DFT results

Formula & Case & Method & Remark & Reaction barrier with respect to the adsorbed reactant [eV] & ΔE$_{TS}$ (relative to the separated reactants) [eV] & Reverse reaction barrier with the products still adsorbed [eV] & Largest cumulative energy rise from any state to a later one on the reaction and desorption pathway [eV] \\
\hline
fluorinated (10$\bar{1}$0) facet of wurtzite-phase ZnO carrying 11.9 F per square nanometre & ligand transfer F* + WCl6 → Cl* + WFCl5, which hands Cl to a top Zn atom (originally bonded to 4 F and 1 O), simulation cell with a 1.34 nm² cross-section parallel to the surface & RPBE//r2SCAN+rVV10 & r2SCAN+rVV10 missed its lab check on barriers; the surface is metastable, as it has a lower form & 0.92 & 1.51 & 0.60 & 1.51 \\